Computed values

gaseous MoF5, name: molybdenum pentafluoride by G0W0@ωB97X-D3(BJ)//ωB97X-D3(BJ) (remark: not checked against measurements) → binding energy of occupied level 13, counted from the highest, with levels of like energy grouped 36.9 eV, binding energy of occupied level 14, counted from the highest, with levels of like energy grouped 37.4 eV, binding energy of occupied level 15, counted from the highest, with levels of like energy grouped 38.3 eV
gaseous Ir(SiH3)(CO)4, name: tetracarbonyl(silyl)iridium by G0W0@ωB97X-D3(BJ)//ωB97X-D3(BJ) (remark: not checked against measurements) → binding energy of occupied level 13, counted from the highest, with levels of like energy grouped 35.7 eV
gaseous Ni(dmap)2, name: bis(1-dimethylamino-2-propoxo)nickel by G0W0@ωB97X-D3(BJ)//ωB97X-D3(BJ) (remark: not checked against measurements) → binding energy of occupied level 13, counted from the highest, with levels of like energy grouped 12.4 eV, binding energy of occupied level 14, counted from the highest, with levels of like energy grouped 12.5 eV, binding energy of occupied level 15, counted from the highest, with levels of like energy grouped 13.2 eV, binding energy of occupied level 16, counted from the highest, with levels of like energy grouped 13.9 eV, binding energy of occupied level 17, counted from the highest, with levels of like energy grouped 14.2 eV, binding energy of occupied level 18, counted from the highest, with levels of like energy grouped 14.4 eV
gaseous CuF(NH2), name: amidofluorocopper by G0W0@ωB97X-D3(BJ)//ωB97X-D3(BJ) (remark: not checked against measurements) → binding energy of occupied level 13, counted from the highest, with levels of like energy grouped 13.4 eV, binding energy of occupied level 14, counted from the highest, with levels of like energy grouped 13.4 eV, binding energy of occupied level 15, counted from the highest, with levels of like energy grouped 13.5 eV, binding energy of occupied level 16, counted from the highest, with levels of like energy grouped 14.1 eV, binding energy of occupied level 17, counted from the highest, with levels of like energy grouped 16.0 eV, binding energy of occupied level 18, counted from the highest, with levels of like energy grouped 17.8 eV
gaseous NbF4(OtBu), name: (tert-butoxo)tetrafluoroniobium by G0W0@ωB97X-D3(BJ)//ωB97X-D3(BJ) (remark: not checked against measurements) → binding energy of occupied level 13, counted from the highest, with levels of like energy grouped 15.9 eV, binding energy of occupied level 14, counted from the highest, with levels of like energy grouped 16.2 eV, binding energy of occupied level 15, counted from the highest, with levels of like energy grouped 16.6 eV, binding energy of occupied level 16, counted from the highest, with levels of like energy grouped 16.6 eV, binding energy of occupied level 17, counted from the highest, with levels of like energy grouped 16.7 eV, binding energy of occupied level 18, counted from the highest, with levels of like energy grouped 17.0 eV
gaseous NbF2Cl, name: chlorodifluoroniobium by G0W0@ωB97X-D3(BJ)//ωB97X-D3(BJ) (remark: not checked against measurements) → binding energy of occupied level 13, counted from the highest, with levels of like energy grouped 36.5 eV
gaseous Ta(OEt)5, name: pentaethoxotantalum by G0W0@ωB97X-D3(BJ)//ωB97X-D3(BJ) (remark: not checked against measurements) → binding energy of occupied level 13, counted from the highest, with levels of like energy grouped 15.4 eV, binding energy of occupied level 14, counted from the highest, with levels of like energy grouped 15.5 eV, binding energy of occupied level 15, counted from the highest, with levels of like energy grouped 15.8 eV, binding energy of occupied level 16, counted from the highest, with levels of like energy grouped 16.0 eV, binding energy of occupied level 17, counted from the highest, with levels of like energy grouped 16.2 eV, binding energy of occupied level 18, counted from the highest, with levels of like energy grouped 16.4 eV
gaseous HfCl(NMe2)2, name: chlorobis(dimethylamido)hafnium by G0W0@ωB97X-D3(BJ)//ωB97X-D3(BJ) (remark: not checked against measurements) → binding energy of occupied level 13, counted from the highest, with levels of like energy grouped 15.6 eV, binding energy of occupied level 14, counted from the highest, with levels of like energy grouped 15.7 eV, binding energy of occupied level 15, counted from the highest, with levels of like energy grouped 16.2 eV, binding energy of occupied level 16, counted from the highest, with levels of like energy grouped 20.1 eV, binding energy of occupied level 17, counted from the highest, with levels of like energy grouped 23.1 eV, binding energy of occupied level 18, counted from the highest, with levels of like energy grouped 23.7 eV